Simulation summary

We ran optB86b-vdW on Al<sub>3</sub>Au<sub>5</sub> in Cmmm and found that its density of states within about 0.2 eV of the Fermi level is 0.239 states/eV per atom. When Al<sub>3</sub>Ag in Pmmm is calculated with DFT (LDA), the density of states within about 0.2 eV of the Fermi level is 0.321 states/eV per atom. When ZnAgCd in P-6m2 is calculated with vdW-DF3-opt2, the density of states within about 0.2 eV of the Fermi level is 0.247 states/eV per atom and the mean Fermi velocity is 11.36 10⁵ m/s. When NbV3C4 in Pmm2 is calculated with v2-sregTM, the density of states within about 0.2 eV of the Fermi level is 0.649 states/eV per atom.